[PBE+D3(BJ)] ordered GaTe₀.₅Se₀.₅ (space group R3m, rhombohedral): formation energy = -0.41 eV per atom